- single-layer NbOCl₂ with the NbOI₂-type structure, at -1% biaxial strain, uniform polarization reversal at fixed lattice, s is the path length over all atoms: r2SCAN+rVV10 (remark: not checked against measurements) metal polar displacement along the M–O chain axis at s = 0.03 Å on the switching path 0.06 Å, metal polar displacement along the M–O chain axis at s = 0.07 Å on the switching path 0.05 Å, metal polar displacement along the M–O chain axis at s = 0.11 Å on the switching path 0.03 Å, metal polar displacement along the M–O chain axis at s = 0.27 Å on the switching path -0.07 Å, metal polar displacement along the M–O chain axis at s = 0.42 Å on the switching path 0.00 Å